Simulation summary

We ran r2SCAN+rVV10 on HgCdTe2 (space group P-4m2) and found that its percent change of axes for 1 percent of volume (a) is 0.33 and its percent change of axes for 1 percent of volume (c) is 0.33.